{"compound": "a Si dangling bond (backed by three Si) near the interface of HfO2/nitrided SiO2 on Si(001)", "system": "0.5 Å into the Si from interface 4, the lower (001) face of Si against SiO2", "method": "TASK", "remark": "one site in one model; one charge is only metastable; the same calculation in HSE06 failed its lab check", "(+1/0) charge transition level above the Si VBM [eV]": -0.08}
{"compound": "interstitial H near the interfaces of the Hf0.5Zr0.5O2/SiO2 stack on Si(001)", "system": "1.5 Å into the amorphous Hf0.5Zr0.5O2 from interface 3, the second interface of SiO2 with Hf0.5Zr0.5O2, bonded to 1 O at charge +1, bonded to 1 Hf at charge -1", "method": "HISS", "remark": "one site in one model; one charge is only metastable; the same calculation in HSE06 missed its lab check", "(+1/0) charge transition level above the Si VBM [eV]": 2.42, "(0/-1) charge transition level above the Si VBM [eV]": -0.39}
{"compound": "silicon dangling bond with three oxygen back bonds near the interface between SiO2 and Si(001) (model 2)", "system": "2.6 Å into the a-SiO2 from interface 1", "method": "HSE06", "remark": "one site in one model; one charge is only metastable; this method missed its lab check", "(0/-1) charge transition level above the Si VBM [eV]": 1.50}
{"compound": "H interstitial close to the Si(001)/Si4O5N2 interface", "system": "2.4 Å from interface 1 into the Si, q = +1: bonded to 2 Si, q = -1: bonded to 1 Si", "method": "TASK", "remark": "one site in one model; its depth differs with its charge; the same calculation in HSE06 missed its lab check", "(+1/-1) charge transition level above the Si VBM [eV]": 0.62}